| Formula | Space group | Case | Method | Remark | Result |
|---|---|---|---|---|---|
| Sc(cyclo[C(CH2)CHCHCHCH])(MeCp) adsorbed on Sc/Si-terminated ScSi(010) (axes c < a < b) | - | - | rev-vdW-DF2 | - | net Bader charge of the adsorbate -0.84 e; work function change upon adsorption at one adsorbate per 1.6 nm² -0.04 eV |
| Ge(111) covered by 1 ML F (one per top Ge atom) | - | etch step Cl2(g) → Cl (on its neighbour Ge) + Cl (on the site's own Ge), with the surface's Ge-Ge (the named bond) parted (the first reaction of Cl2 near the Ge-Ge back bond of (*Ge)2GeF2; once the site has reacted with 1 F2), lateral cell area of 1.25 nm² | transition-state theory on r2SCAN+rVV10 | this method missed its lab check on barriers; an adsorbed atom starts beneath the surface; another bond may react more easily | log10 of the gas-surface reaction rate per open site in s⁻¹ at 1 Torr and 25 °C, gas phase as the initial state -5.2; log10 of the gas-surface reaction rate per open site in s⁻¹ at 1 Torr and 250 °C, gas phase as the initial state -1.9; log10 of the gas-surface reaction rate per open site in s⁻¹ at 1 Torr and 600 °C, gas phase as the initial state 0.0; log10 of the rate constant (s⁻¹) from the adsorbed state at 25 °C 1.0; log10 of the rate constant (s⁻¹) from the adsorbed state at 250 °C 5.8; log10 of the rate constant (s⁻¹) from the adsorbed state at 600 °C 8.3 |
| Zr-site Ti in amorphous Cu50Zr50 | - | site-averaged | r²SCAN | not checked against measurements; a learned potential made the glass; the electronic state varies in some hops; only 1 site gave a value; sites were chosen for an easy hop of the host's atom | vacancy exchange barrier with a neighboring Zr vacancy 0.55 eV |
| oxo-transfer reaction PtCl2(CO)2 + N2O → PtOCl2(CO)2 + N2 in the gas phase | - | - | CCSD(T)//ωB97X-D3(BJ) | the same calculation in ωB97M-V missed its lab check on activation energies; a lower saddle may exist; strong spin-orbit coupling is left out; a far lower saddle may exist; its basis overbinds saddles with such heavy atoms, so the barrier is probably too low | 298 K activation enthalpy for the triplet channel measured from the separated-reactant asymptote 325.9 kJ mol⁻¹ |
| rutile tin dioxide | P42/mnm | aluminum–zinc complex (AlSn–ZnSn), charge -2, spin 1/2, about Cs symmetry, nucleus: Sn with 6 O at 2.02 to 2.09 Å, 4.8 Å from the atom with the most spin | r2SCAN on HSE06 geometries | the isotropic part lacks core polarization | Fermi contact term of the ¹¹⁹Sn hyperfine interaction 22.7 MHz; axial component b of the tin-119 hyperfine tensor (A∥ = A_iso + 2b) 0.48 MHz |
| zinc blende indium phosphide | F-43m | technetium dopant on an indium site (TcIn), total spin moment of 2 μB in the +2 charge state and 1 μB in the +1 charge state | HSE | such values missed their lab check | luminescence band width at 0 K for capture of an electron by the defect with charge +2 0.12 eV |
| InAl7N8 | Cm | strontium dopant on an aluminum site (SrAl), ordered compound, not a random alloy, Wyckoff site 2a, 4 × N at d_avg = 1.91 Å | DD-RSH-CAM | a charge may not be stable; this method missed its lab check | most positive stable charge state 2 e; lowest stable charge state -1 e |
| S monomer on Ni(100) | - | - | RPBE | not checked against measurements | adatom adsorption energy, E_ads = E(slab+atom) − E(slab) − E(atom) -5.408 eV |
| NF3 on hydroxylated w-ZnO(0001) with 5.6 bridge-bonded OH per nm² | - | molecular adsorbate, areal density 0.92 nm⁻² | ωB97M-V//r2SCAN+rVV10 | not checked against measurements; the slab has an unscreened polarization field; at best metastable, as a reacted form is lower in r2SCAN+rVV10 | ΔE_ads (negative means binding) -0.28 eV |
| hexagonal lanthanum oxide | P-3m1 | zirconium–oxygen complex (Zr(La)–O(i)), charge 0, spin 1/2, about Cs symmetry, nucleus: La with 8 O at 2.38 to 2.98 Å, 2.98 Å from the atom with the most spin, mean of 2 alike | HSE | this charge is never the stable one | net unpaired spin inside the atomic Voronoi polyhedron -0.008 electrons; p-orbital spin population in the atom's PAW sphere -0.001 electrons; d contribution to the site's PAW-sphere spin magnetisation -0.004 electrons; f-orbital spin population in the atom's PAW sphere -0.001 electrons |
| cubic yttrium oxide | - | hafnium–hafnium complex (HfY–HfY), charge -1, spin 1/2, on the Y site with 6 O at a mean 2.28 Å and the Y site with 6 O at a mean 2.28 Å, about C1 symmetry, nucleus: Hf with 5 O at 2.07 to 2.26 Å, part of the defect, 3.88 Å from the atom with the most spin | PBEsol on HSE06 geometries | - | net unpaired spin inside the atomic Voronoi polyhedron 0.009 electrons |
| amorphous multicomponent oxide with In, Ga and Zn cations in a mole ratio of 1:3:2 | - | O atom (neighbours Ga at 1.83 Å (which has 4 O), Zn at 1.97 Å (4 O), In at 2.10 Å (4 O); 3.11 Å from the defect) at an O vacancy holding one H (charge 0; as H on metal; the missing O was bonded to 1 In and 2 Ga; nearest metals Ga at 1.8 Å, Ga at 2.0 Å, In at 2.4 Å, Zn at 3.3 Å and In at 3.6 Å) | r²SCAN | not checked against measurements; a learned potential made the glass; this form is never the stable one in HSE06 | isotropic hyperfine interaction constant of the ¹⁷O nucleus -69.3 MHz; principal value of A(¹⁷O) with the smallest magnitude -57.0 MHz; intermediate-magnitude ¹⁷O A-tensor principal component -57.1 MHz; principal ¹⁷O HFCC (largest in magnitude) -93.8 MHz |
| amorphous GaZnO_x (Ga/Zn = 5/1) | - | Ga atom (bonded to 5 O; 3.01 Å from the defect) at an O vacancy holding two H (charge 0; as two H on metals; the missing O was bonded to 3 Ga; nearest metals Ga at 1.9 Å, Ga at 2.1 Å, Ga at 2.6 Å, Ga at 3.0 Å and Ga at 3.4 Å) | r²SCAN | not checked against measurements; a learned potential made the glass; with the core hole its sign may differ | Ga 1s binding energy shift in the initial-state approximation, relative to the Ga mean in the pristine film -0.04 eV; initial-state contribution to the Ga 1s binding energy shift, referenced to the same atom with no defect present -0.07 eV |
| monoclinic hafnium oxide | P21/c | scandium–silicon complex (ScHf–SiHf), charge 0, spin 1/2, about C1 symmetry, nucleus: O with 1 Si at 1.73 Å and 1 Hf at 2.21 Å, with the most spin | r2SCAN on HSE06 geometries | a lower, rearranged state exists; in a test radical the isotropic part was over 25% off the all-electron value | ¹⁷O isotropic hyperfine coupling constant -92.0 MHz; anisotropic ¹⁷O hyperfine coupling constant b (A∥ = a + 2b) -81.2 MHz |
| amorphous multicomponent oxide with In, Ga and Zn cations in a mole ratio of 4:1:1 | - | O atom (bonded to 3 In and 1 Zn at 2.06 to 2.24 Å), melt-quench model no. 7, without defects | LAK on r2SCAN geometries | such values missed their lab check; a learned potential made the glass | ¹⁷O quadrupolar coupling constant C_Q -2.73 MHz |
| the reaction RhF4* → RhF3* + F* on Al/Rh-terminated RhAl(110) precovered with 7.9 C per nm² | - | 1.01 nm² cell | harmonic transition-state theory on optB88-vdW//rev-vdW-DF2 | the same calculation in rev-vdW-DF2 missed its lab check on clean surfaces' barriers; the surface itself rearranges; the layer rearranges into a lower form than its reference; the layer has a lower arrangement that the search missed; counts from the reactant's rearranged layer; may include a further rebuilding of the surface; the layer is metastable; no saddle was found on the path; further bonds break past the saddle | log10(k1/s⁻¹), forward step, T = 200 °C 13.0; log10(k1/s⁻¹), forward step, T = 300 °C 13.1; log10(k1/s⁻¹), forward step, T = 400 °C 13.1 |